Calculated properties

rMS-RPBEl gives BaSrCa₂Cu [P4/mmm, tetragonal] a formation energy from the elements of 0.02 eV atom⁻¹.